Calculated properties

transition-state theory on optB88-vdW//r²SCAN+rVV10 gives the reaction ZrCp(NMe2)3 → Zr(C5H5)(NMe2)2* + NMe2* (ZrCp(NMe2)3 = (cyclopentadienyl)tris(dimethylamido)zirconium) on amorphous HfO2 with 6.7 OH per nm² (1.19 nm² cell, gas at 10 Pa) (remark: r2SCAN+rVV10 missed its lab check on sticking probabilities; a lower path may exist; includes a rearrangement of the surface; one patch of a glass that a learned potential made; the product can fall back, so it assumes a further step that takes 1 s; the saddle may be that of another motion; with estimated vibrations) a log10 of the net rate per site in s⁻¹, ignoring competing reactions (150 °C) of -14.1, a log10 of the net rate per site in s⁻¹, ignoring competing reactions (250 °C) of -13.9, a log10 of the net rate per site in s⁻¹, ignoring competing reactions (350 °C) of -14.6 and a log10 of the net rate per site in s⁻¹, ignoring competing reactions (450 °C) of -15.1. r²SCAN on r²SCAN+rVV10 geometries predicts that a Cl atom (bonded to O of the surface) of reacted Cl2 (split into Cl (on O) and Cl (on Al)) on clean α-Al$_{2}$O$_{3}$(0001) surface (θ = 0.73 nm⁻²) (remark: other products may be lower; less sure, as electrons probably drifted into a level that the hole pulls down) has a Bader charge of Cl (with the core hole, counting its charge) of 0.54 e and an adsorbate's gain of Bader electrons with the core hole (which overstates the charge transfer) of 0.62. B2GP-PLYP-D3(BJ)//ωB97X-D3(BJ) predicts that the gas-phase dissociative ionization e⁻ + IrCp(chd) → IrCp + chd⁺ + 2 e⁻ (chd: 1,3-cyclohexadiene) (remark: not checked against measurements) has a thermochemical threshold energy at 0 K of 13.21 eV. optB88-vdW//r²SCAN+rVV10 gives the reaction O-H* + HfCp2Cl2 → O-Hf(C5H5)2Cl* + HCl (HfCp2Cl2 = dichlorobis(cyclopentadienyl)hafnium) at a full inhibitor layer of acetic acid (bound by AcOH + OH* → C2H3O2* + H2O; 3.4 per nm²) on a-SiO$_{2}$ slab with 4.1 surface OH per nm² (A = 1.45 nm² per cell) (remark: not checked against measurements; a spectator ligand has slipped on or left its metal; an unconfirmed saddle; one patch of a glass that a learned potential made; the slab has a lower form) a transition-state energy (relative to the separated reactants) of 1.53 eV, an activation barrier (from the adsorbed state) of 2.69 eV and a shift of the transition-state energy by the inhibitor (inhibited less uninhibited surface, each at its best site) of 2.06 eV. transition-state theory on optB88-vdW//r²SCAN+rVV10 predicts that the reaction Ta(NtBu)(NMe2)3 → C10H26N4Ta* + H* (by C-H scission; Ta(NtBu)(NMe2)3 = (tert-butylimido)tris(dimethylamido)tantalum) at a full inhibitor layer of aniline (bound by aniline → C6H6N* + ½ H2; 1.9 per nm²) on Ru(0001) (clean surface) (supercell area 1.57 nm², p$_{gas}$ = 10 Pa) (remark: not checked against measurements; assumes that the H is carried off; with estimated vibrations) has a log10 of the net rate per site in s⁻¹, ignoring competing reactions (150 °C) of -0.5, a log10 of the net rate per site in s⁻¹, ignoring competing reactions (250 °C) of -1.8 and a log10 of the net rate per site in s⁻¹, ignoring competing reactions (350 °C) of -2.6. harmonic transition-state theory on RPBE//rev-vdW-DF2 gives the bond scission of adsorbed CFO that gives CF* and O* on molybdenum (110) a log10 of the forward rate constant in s⁻¹ (200 °C) of 9.4, a log10 of the forward rate constant in s⁻¹ (300 °C) of 10.0, a log10 of the forward rate constant in s⁻¹ (400 °C) of 10.4 and a log10 of the backward rate constant in s⁻¹ (300 °C, per site at unit coverages) of -3.7. rev-vdW-DF2 predicts that the CH$_{2}$NH* → CHNH* + H* step on ruthenium/silicon-terminated CsCl-type RuSi(110) has a C-H distance in the transition state (breaking bond) of 1.56 Å, a magnitude of the transition state's imaginary frequency (rigid slab) of 678 cm-1, a net Bader charge on the adsorbate in the transition state of -0.77 e and a zero-point correction to the forward barrier of -0.14 eV. PBEsol on rescaled r²SCAN geometries predicts that the Al_Cu–P_Cu defect pair in copper (No. 225) (separated by 2.71 Å, their lattice sites by 2.53 Å, 4 host atoms adjacent to both, 108-site supercell) (remark: the same calculation in r2SCAN missed its lab check on indium's pairs in Cu and Ag) has a binding energy (positive if they attract) of -0.120 eV.